DFT results

Crystal  System  Method  Remark  Result
a free-standing (011) film of 4 cation layers cut from polar orthorhombic (Pmn21) HfO2  indexed on a 3.4 × 5.1 × 3.8 Å cell, bare, faces named by its polarization as cut  r2SCAN+rVV10  not checked against measurements; the film left that phase as it relaxed, and what it became depends on the search  mean nearest-neighbor cation–anion distance in cation layer 1 from the polarization's positive face 2.106 Å; mean nearest-neighbor cation–anion distance in cation layer 2 from the polarization's positive face 2.121 Å; mean nearest-neighbor cation–anion distance in cation layer 3 from the polarization's positive face 2.121 Å; mean nearest-neighbor cation–anion distance in cation layer 4 from the polarization's positive face 2.106 Å
T-phase (P42/nmc) ZrO2 (110) film with 4 layers of metal ions and vacuum on both sides  planes indexed in a 3.6 Å × 3.6 Å × 5.2 Å cell, no surface passivation, after symmetry-constrained in-plane cell relaxation, using pre-relaxation areas  r2SCAN+rVV10  not checked against measurements; keeps its phase only while its symmetry is held  avg. bond length (cation layer no. 1 from the surface, top/bottom avg.) 2.079 Å; avg. bond length (cation layer no. 2 from the surface, top/bottom avg.) 2.151 Å